Computed values

orthorhombic TaW (Cmmm, No. 65), +2.4% biaxial strain in (001), no Poisson relaxation / PBEsol / average DOS within approximately ±0.2 eV of the Fermi level 0.755 states/eV per atom / average v$_F$ 6.318 10⁵ m/s / strain energy 31.56 meV/atom / mean in-plane stress σ$_∥$ (positive = tensile) 11.98 GPa
orthorhombic SnSi$_3$ (Cmcm, No. 63) / PBEsol / speed of sound (shear waves, polycrystal) 3.600 km/s / Debye temperature (elastic) 416.5 K
monoclinic CdZnSeTe (Pm, No. 6) / HSE06@PBE / theoretical band gap 1.34 eV
orthorhombic HfSnO$_4$ (Pmn2$_1$, No. 31) / PBEsol / V/N 12.3 Å^3/atom